First-principles data

Crystal	System	Theory	Remark	Result
amorphous Si3N4 with 4.3 NH2 and 4.3 NH per nm²	reaction N-H* + Hf(NMe2)4 → N-Hf(NMe2)3* + HNMe2 (first ligand exchange), 1.16 nm² cell	ωB97M-V//r2SCAN+rVV10	not checked against measurements; a more strongly bound state lies off this path; one patch of a glass that a learned potential made	adsorption energy before reaction, E(adsorbed) − E(separated) -1.27 eV
4H-silicon carbide	H(i), 4H polytype, charge -1	r²SCAN	such values missed their lab check	C 1s core-electron binding energy shift ΔCEBE referenced to defect-free bulk (initial-state model, mean of 6 atoms at a distance of 2.2 Å from the defect centre) -0.57 eV; initial-state ΔBE(C 1s) vs. defect-free crystal (single atom at r = 3.7 Å from defect center) -0.49 eV; initial-state ΔBE(C 1s) vs. defect-free crystal (single atom at r = 3.8 Å from defect center) -0.46 eV